DFT results

Compound & Symmetry & Method & Shear modulus of elasticity [GPa] & Young's modulus [GPa] \\
\hline
TbTlTe2 & #166 & r2SCAN+rVV10 & 22 & 55 \\
PmIr2P2 & P4/nmm & DFT-r2SCAN & 88 & 230 \\
ThTbC & #160 & r2SCAN+D4 & 32 & 82 \\
TiZr5N6 & #12 & DFT-r2SCAN & 156 & 391 \\
BeZnGe2N4 & #82 & DFT-r2SCAN & 124 & 308 \\
SrMnP2O7 & P21/c & r2SCAN+U & 37 & 94 \\
Au2Pd7Ta3 & #139 & DFT-r2SCAN & 84 & 225 \\
Rh3FeTi8 & #123 & DFT-r2SCAN & 79 & 200 \\